Simulation summary

the reaction Al(N(CH3)2)* → Al* + N(CH3)2* on Al-terminated NiAl(100) by rev-vdW-DF2 → Al-N distance in the transition state (breaking bond) 2.94 Å, magnitude of the transition state's imaginary frequency (rigid slab) 189 cm-1, net Bader charge on the adsorbate in the transition state -0.73 e, zero-point correction to the forward barrier -0.06 eV